Calculated properties

Formula; System; Theory; Remark; Result
SiBr3Cl* → SiBr2Cl* + Br* on C49 TiSi2(021) (Si-terminated, a < c < b setting); -; rev-vdW-DF2; "this method missed its lab check; DFT didn't follow the whole path"; "transition-state energy relative to the adsorbed reactant 0.42 eV; E_a,app (from the gas-phase reactant) -0.02 eV"
the reaction cyclo[C(C(C)(CH3))CHCHC(CH)CHCH]* → cyclo[C(C(C)(CH3))CHCHC(C)CHCH]* + H* on Ru(10-11); -; r²SCAN+rVV10//rev-vdW-DF2; the same calculation in rev-vdW-DF2 missed its lab check; transition-state energy relative to the adsorbed reactant 0.59 eV
CCO(a) → CO(a) + C(a) on the rhodium (111) surface; -; rev-vdW-DF2; this method missed its lab check; transition-state energy relative to the adsorbed reactant 0.52 eV
OH_ads → H_ads + O_ads on O-precovered Mo(110), with 10.7 × 10^14 O atoms/cm² already on the surface; surface cell area 1.12 nm²; RPBE//rev-vdW-DF2; the layer has a lower arrangement that the search missed; "transition-state energy relative to the adsorbed reactant 1.15 eV; ΔE_TS relative to the clean surface (gas-phase reference for both) 0.73 eV"
CH3NC* dissociation to CH2NC* + H* at the (111) surface of iridium; -; rev-vdW-DF2; this method missed its lab check; transition-state energy relative to the adsorbed reactant 0.76 eV